Computed values

PET-MAD-S 1.6 (machine-learned potential) run on PtGeTe (space group Pmn2_1) finished: volume = 21.7 Å³ per atom
PBEsol+SOC run on EuOH (space group R-3m) finished: largest spin moment on one atom = 6.026 μB, largest orbital moment on one atom, in size = 0.868 μB
DFT (PBEsol) run on Cd4S2SeTe (space group R3m) (remark: without LO-TO splitting) finished: highest zone-center phonon = 285 cm⁻¹
PBEsol on HSE06 bands+SOC run on chalcopyrite MgSiN2 (space group I-42d) (remark: doubtful) finished: electron mobility at 300 K (along c) = 258.6 cm²/(V s)
DFT (LDA) run on AuKRbAs (space group P2_1/m), ε_biax = -2.25% in the (010) plane, all other strains zero finished: calculated smallest direct gap = 0.819 eV
DFT (r2SCAN) run on KRbCdSnCl6 (space group R3) (remark: doubtful: the cell and its end members may not have kept one structure) finished: energy of mixing from Rb2CdSnCl6 and K2CdSnCl6 in the R-3 structure = 1.121 meV/atom
HSE06+D3(BJ) run on SiS2F5 (space group C2/m) (remark: doubtful: it includes the strain energy of another functional's geometry) finished: formation energy = -2.14 eV per atom
DFT (r2SCAN) run on AgCs2I (space group P4/mmm) finished: lowest optical phonon at the zone centre (negative if imaginary) = 38.29 cm⁻¹